[r2SCAN] tetragonal KN3 (I4/mcm), -3% uniaxial strain along [100], other dimensions held: mean distance to the nearest neighbour = 1.605 Å, shortest distance from N to its first shell of neighbours = 1.175 Å, longest distance from N to its first shell of neighbours = 1.175 Å
[PET-OMat-S (machine-learned potential)] HfIn2Sn (I-4m2): energy of formation = -0.1 eV/atom
[r2SCAN] Al3PAs2 (P3m1), +1.6% biaxial strain in the (0001) plane: energy relative to the unstrained cell = 6.255 meV/atom, mean in-plane stress, positive in tension = 2.783 GPa
[r2SCAN] rock-salt yttrium monoarsenide (Fm-3m): lattice constant a = 5.823 Å, density = 5.510 g/cm³, mean distance to the nearest neighbour = 2.912 Å, mean distance from As to its 6 nearest neighbours = 2.912 Å; vs experimental value: a = 5.786 Å (NaCl type), density = 5.59 g/cm³ (298 K)
[HSE06] PbHg2S3 (Cc), lattice fixed to that of CdHg2S3 (remark: doubtful: a control may not isolate what it is meant to, or may not be quite as described): computed smallest direct gap = 2.278 eV
[PBEsol] CaCdZnS3 (Cm): computed smallest direct gap = 2.049 eV
[r2SCAN] ScY3Ag2 (P4/mmm): phonon-limited resistivity at 300 K = 55 μΩ cm
[PBEsol] BaAgZnGa2 (I-4m2): resistivity times mean free path, ρλ (along c) = 13.83 10⁻¹⁶ Ω m²
[MACE-MPA-0 (machine-learned potential)] CaTiNi2 (P4/mmm): bulk modulus = 81 GPa
[HSE06] YInS2 (R-3m): lowest optical phonon at the zone centre (negative if imaginary) = 42.33 cm⁻¹
[AM05] Li3Ti3Ir3Sn2Si (Imm2): energy of mixing from LiTiIrSn and LiTiIrSi in the F-43m structure = 7.438 meV/atom
[r2SCAN] BeCd3SeTe3 (P3m1): energy of formation = -0.5 eV/atom
[HSE06] CsH2N (Cm): lattice constant a = 7.629 Å, lattice constant b = 5.004 Å, lattice constant c = 4.384 Å, density = 3.132 g/cm³, mean distance to the nearest neighbour = 1.515 Å, mean distance from Cs to its 14 nearest neighbours = 3.323 Å; vs experimental value: CsH2N (tetragonal, P4/nmm): density = 3.6 g/cm³
[PET-MAD-S 1.6 (machine-learned potential)] Li2CdCl2Br2 (Cmmm): volume = 23 Å³/atom
[PBEsol+SOC] CaCo2O6 (P-31m), lattice fixed to that of CaIr2O6: net moment = 0.4 μB/atom
[SCAN] Rh3CuTi4 (P4/mmm) (remark: doubtful: it includes the strain energy of another functional's geometry): energy of formation = -0.7 eV/atom